Calculated properties

crystal & system & method & remark & initial-state Zn 1s binding-energy shift (relative to its element's mean in the defect-free film) [eV] & initial-state Zn 1s binding-energy shift (relative to the same atom without the defect) [eV] \\
\hline
amorphous InGaZnO4 & Zn atom (neighbours O at 1.94, 1.99 and 2.12 Å; H at 1.54 Å; nearest metal Zn at 3.05 Å; 1.54 Å from the defect) at an O vacancy holding one H (charge -1; as H on metal; the missing O was bonded to 2 Ga and 2 Zn; nearest metals Zn at 2.0 Å, Ga at 2.0 Å, Zn at 2.0 Å, Ga at 2.4 Å and Zn at 3.3 Å) & r2SCAN & not checked against measurements; a learned potential made the glass; metals trap two of the electrons, and in HSE06 such forms are almost never as stable as charge +1; without the cell's charged background, about 0.2 eV higher per unit of positive charge; with the core hole its sign may differ & 0.36 & 0.32 \\